{"formula": "Mo3Cr2LiO12", "sg": "P-1", "xc": "r²SCAN+U", "magnetization M [μB/atom]": 0.00}
{"formula": "TlSr3N", "sg": "P63/mmc", "xc": "r²SCAN+rVV10", "magnetization M [μB/atom]": 0.00}
{"formula": "Ga9Zn2Y3", "sg": "Immm", "xc": "DFT (r2SCAN)", "magnetization M [μB/atom]": 0.00}
{"formula": "Ba3Si2As4", "sg": "C2/c", "xc": "DFT (r2SCAN)", "magnetization M [μB/atom]": 0.00}
{"formula": "Co3Fe2Ge", "sg": "P-3m1", "xc": "DFT (r2SCAN)", "magnetization M [μB/atom]": 1.82}
{"formula": "wakefieldite (yttrium orthovanadate)", "xc": "DFT (r2SCAN)", "magnetization M [μB/atom]": 0.00}
{"formula": "RuCoSrO5", "sg": "P21/c", "xc": "hybrid DFT (HSE06)", "magnetization M [μB/atom]": 0.00}
{"formula": "hexagonal perovskite barium nickelate", "xc": "DFT (r2SCAN)", "magnetization M [μB/atom]": 0.00}